At the transition-state theory on rev-vdW-DF2//r2SCAN+rVV10 level, the reaction ZrCp(NMe2)3 → C11H22N3Zr* + H* (by C-H scission; ZrCp(NMe2)3 = (cyclopentadienyl)tris(dimethylamido)zirconium) at a full inhibitor layer of aniline (bound by aniline → C6H6N* + ½ H2; 2.0 per nm²) on clean W(110) (1.48 nm² cell, gas at 10 Pa) (remark: not checked against measurements; its electronic state is in doubt; with estimated vibrations) shows an Arrhenius Ea of the reaction from the adsorbed state at 250 °C of 0.44 eV and a log10 of the rate constant from the adsorbed state in s⁻¹ at 250 °C of 3.7.